Simulation summary

Q: What does r²SCAN give for V_O–F complex near the a-ZrO2/a-Al2O3 interface (1.9 Å into the amorphous Al2O3 from interface 1) (remark: one site in one model; a lower structure may be missing; not checked against measurements)?
A: The E_bind (> 0 if bound) relative to interstitial F 5.5 Å into amorphous Al2O3, EF at VBM (a-ZrO2) is 1.12 eV and the F binding energy relative to interstitial F 5.5 Å into a-Al2O3, positive if bound, EF at midgap of a-ZrO2 is 1.12 eV.